At the anisotropic Eliashberg theory in r2SCAN level, orthorhombic Sc2Zn3Ga3 (Pmmm, No. 47) shows a r2SCAN superconducting critical temperature from the anisotropic Eliashberg equations of 0.1 K.